First-principles data

Bi$_{2}$Ti$_{3}$(PO$_{4}$)$_{6}$ (#146) by r2SCAN -> hole effective mass in the ab plane 12 m₀, hole effective mass along [001] 28 m₀
Cu$_{3}$In$_{2}$(PO$_{4}$)$_{4}$ (#14) by r2SCAN -> E$_{form}$ -1.95 eV atom⁻¹
Ca$_{2}$C$_{2}$At (#15) by r2SCAN -> ε$_{1}$ at 633 nm 3.3, ε″(633 nm) 1.4
WNi4Ir (F-43m) by r2SCAN -> average Bader volume of W 13.6 Å³, average Bader volume of Ni 9.9 Å³, average Bader volume of Ir 17.0 Å³
FeCoRuAl (#216) by r2SCAN+SOC -> spin-only saturation magnetization μ₀M_s 1.11 T
(NO2)BF4 (P21/c) by r2SCAN+rVV10 -> B 2p electron count per atom (filled states) 0.8, normalized first moment of the occupied B 2p projected density of states about the VBM -3.91 eV, N 2p electron count per atom (filled states) 2.2, normalized first moment of the occupied N 2p projected density of states about the VBM -9.45 eV, O 2p electron count per atom (filled states) 3.9, normalized first moment of the occupied O 2p projected density of states about the VBM -6.33 eV
HfBr4 (P2/c) by HSE06 -> theoretical minimum vertical gap between the valence and conduction bands 4.22 eV, theoretical band gap with SOC 4.06 eV, theoretical E$_{g}$^dir (with SOC) 4.15 eV
ZrCoGa (#189) by r2SCAN -> C$_{11}$ 241 GPa, C$_{12}$ 86.5 GPa, C$_{13}$ 116 GPa, C$_{33}$ 184 GPa, C$_{44}$ 94.1 GPa